Q: What does PET-OMat-S (machine-learned potential) give for neutral H at an interstitial site in Ba2 Nb1 O6 Ti1 (space group Fm-3m) (relative to the pure elements, supercell of 30 atoms)?
A: The formation enthalpy is 1.64 eV.